Calculated properties

rhombohedral tantalum selenide TaSe2 (R-3m), -1.6% biaxial strain parallel to (0001) by rev-vdW-DF2 → average DOS within approximately ±0.2 eV of the Fermi level 0.524 states/eV per atom, Fermi velocity averaged over the Fermi surface 5.374 10⁵ m/s, strain energy 5.317 meV atom⁻¹, mean in-plane stress (negative in compression) -2.452 GPa
Zr4RuAlC2 (P-6m2), at 4 GPa by WC → average DOS within approximately ±0.2 eV of the Fermi level 0.610 states/eV per atom
Ba3SiF2 (Immm) by WC → average DOS within approximately ±0.2 eV of the Fermi level 0.300 states/eV per atom
trigonal SnTaS2Te2 (P3m1) by DFT (LDA) → average DOS within approximately ±0.2 eV of the Fermi level 0.657 states/eV per atom
cubic Fe2MnPd intermetallic (Fm-3m), 5 GPa by vdW-DF-cx → average DOS within approximately ±0.2 eV of the Fermi level 1.635 states/eV per atom, Fermi velocity averaged over the Fermi surface 1.666 10⁵ m/s, spin polarisation near the Fermi level -9.05 %, largest local magnetic moment (spin contribution) 2.562 μ_B
beta-WB, ε_[010] = -1.6%, uniaxial by DFT-HSE06 → average DOS within approximately ±0.2 eV of the Fermi level 0.304 states/eV per atom, Fermi velocity averaged over the Fermi surface 8.190 10⁵ m/s, strain energy 3.451 meV atom⁻¹, σ (uniaxial, tension positive) -6.926 GPa
orthorhombic Al2B3N4As (Imm2) by TASK → average DOS within approximately ±0.2 eV of the Fermi level 0.083 states/eV per atom
SrIrNi (Imma), +0.8% uniaxial strain along [100] by r2SCAN-L → average DOS within approximately ±0.2 eV of the Fermi level 0.750 states/eV per atom
trigonal NbZrSTe3 (P3m1) by DFT (LDA) → average DOS within approximately ±0.2 eV of the Fermi level 0.745 states/eV per atom
tetragonal CoSn4 intermetallic (P4/nbm), +0.5% biaxial strain parallel to (001) by HISS → average DOS within approximately ±0.2 eV of the Fermi level 0.285 states/eV per atom, strain energy 1.586 meV atom⁻¹, mean in-plane stress (negative in compression) 1.388 GPa
rhombohedral strontium bismuth fluoride SrBiF6 (R-3m), 8 GPa by SCAN → average DOS within approximately ±0.2 eV of the Fermi level 0.330 states/eV per atom
orthorhombic AgZn5 intermetallic (Cmmm) by AM05 → average DOS within approximately ±0.2 eV of the Fermi level 0.294 states/eV per atom